Simulation summary

Compound  Space group  System  Theory  Lattice constant a [Å]  Lattice constant c [Å]  Mean distance from the doped site to its 4 nearest neighbours [Å]  Change in volume per atom [%]
LaLuO$_{3}$ (lanthanum lutetium oxide)  P3m1, trigonal  scandium atom occupying a lutetium lattice site, 1-in-6 replacement  DFT-PBE  3.756  5.998  2.075  -0.428